With r2SCAN meta-GGA, we obtain for Zr2MoGe6 (space group C222) a C_abs/V of a small sphere in water (400–700 nm) of 8.7 μm²/μm³ and a C_abs/V of a small sphere in water (700–1350 nm) of 3.9 μm²/μm³.

With r2SCAN+rVV10, we obtain for C8H18MnN16O6 (space group P-1) an electron effective mass m* of 12.00 mₑ.

With r2SCAN + SOC, we obtain for Cs2CuAuCl6 (space group I4/mmm) an energy separation of the spin-split valence bands of 0.00 meV, a valence-band spin-splitting coefficient α of 0.00 eV Å, a conduction-band spin splitting of 0.00 meV and a linear spin-splitting coefficient of the conduction band of 0.00 eV Å.

Calculations on RbScGeTe3 (space group P21/m) with r2SCAN+rVV10 yield a Rb 4p electron count per atom (filled states) of 6.0, a normalized first moment of the occupied Rb 4p projected density of states about the VBM of -11.62 eV, a Sc 3d electron count per atom (filled states) of 1.7, a normalized first moment of the occupied Sc 3d projected density of states about the VBM of -2.13 eV, a Ge 4s electron count per atom (filled states) of 1.7 and a normalized first moment of the occupied Ge 4s projected density of states about the VBM of -7.73 eV.

With r2SCAN meta-GGA, we obtain for KOCN (space group R3m) a m* of holes parallel to the (001) plane of 5.8 mₑ and a c-axis hole effective mass of 3.2 mₑ.

With r2SCAN+rVV10, we obtain for C6H6CuN8O4 (space group P21/c) a CB effective mass mn* within the layers of 49 mₑ, an electron effective mass mn* (density of states) of 15 mₑ, a conduction-band effective DOS at 300 K of 1.5e+21 cm⁻³, an energy of the next same-spin conduction band above the lowest conduction band of 0.00 eV, an energy of the opposite-spin conduction band minimum above the CBM of 1.55 eV and a DOS effective mass m*_DOS (holes) of 18 mₑ.

With r2SCAN+rVV10, we obtain for Cs3BaMg2Br9 (space group P-3m1) a principal EFG component Vzz at the Ba site of -4.57 ×10²¹ V/m², an EFG asymmetry parameter η at the Ba site of 0.00, a magnitude of e²qQ/h at the Ba site of 26.1 MHz, a position of the highest-frequency peak in the barium NQR spectrum of 13.0 MHz, a principal EFG component Vzz at the Mg site of 0.071 ×10²¹ V/m² and an EFG asymmetry parameter η at the Mg site of 0.00.

Calculations on Y3Zn2In2 (space group C2/m) with r2SCAN meta-GGA yield a hyperbolic window width of 0.00 eV and an average interband ε₂ between 800 and 2500 nm of 39.

Calculations on Y2TeS2 (space group P-3m1) with r2SCAN+rVV10 yield a principal EFG component Vzz at the Y site of 2.71 ×10²¹ V/m², an EFG asymmetry parameter η at the Y site of 0.00, a principal EFG component Vzz at the Te site of -1.62 ×10²¹ V/m², an EFG asymmetry parameter η at the Te site of 0.00, a principal EFG component Vzz at the S site of -1.02 ×10²¹ V/m² and an EFG asymmetry parameter η at the S site of 0.00.

Calculations on Sr2MnSbO6 (space group I4/m) with r2SCAN+U yield an ab-plane effective electron mass of 1.6 mₑ and an electron effective mass along the c axis of 0.65 mₑ.

Calculations on SO2ClF (space group Pca21) with r2SCAN+rVV10 yield a ΔE_hull of 0.0 meV/atom, a cohesive energy of the solid of 3.46 eV atom⁻¹ and a theoretical density of 2.25 g/cm3.

With HSE06 hybrid DFT, we obtain for Sr2YCu3O6 (space group P4/mmm) a calculated band-gap energy of 2.68 eV.